First-principles data

DFT-HSE06 gives an oxygen substitutional on carbon complexed with a carbon monovacancy in 4H-silicon carbide (hk configuration on C sites, total magnetic moment 1 μ_B for q = +1 and 0 μ_B for q = 0) (remark: such energies were too low in their lab check) a photon energy of vertical emission on electron capture at charge +1, if radiative of 0.92 eV, an E_abs for electron photoemission to the conduction band from q = 0 (vertical) of 1.92 eV, a vertical photoluminescence energy for hole capture at charge 0 of 1.22 eV and a vertical excitation energy from the VBM to the defect level, initial charge state +1 of 2.22 eV.
r2SCAN+rVV10 gives the reaction B(CH3)3(g) → B(CH3)2* + CH3* (dissociative adsorption; B(CH3)2 goes to the Si rest atom and CH3 to the Si adatom) at an adatom and the nearest rest atom (bare Si and bare Si) on clean Si(111)-2×2 with adatoms (1.54 nm² cell) (remark: not checked against measurements) an adsorption energy before reaction (negative if bound) of -0.64 eV and an energy change on going from the separated reactants to the product of -1.74 eV.